Calculated properties

1. Σ5 (310)[001] symmetric tilt coincidence-site-lattice boundary in CsCl-type NiAl with Zr occupying the Ni site, 0.78 nm² per solute atom: RPBE (remark: not checked against measurements) minimum segregation energy over all sites, relative to a substitutional site in bulk NiAl (negative if bound) -2.26 eV